P at the C site with added H near the interface between SiO₂ and 4H-SiC(112̄0) (2.1 Å deep in the 4H-SiC, measured from interface 1) was studied in HISS (remark: one site in one model; shallow levels aren't counted; includes a wider rearrangement of the stack), where its stable charge state q at EF = EV (4H-SiC) equals 2 e and its lowest-formation-energy charge state at the 4H-SiC conduction band minimum equals 0.00 e.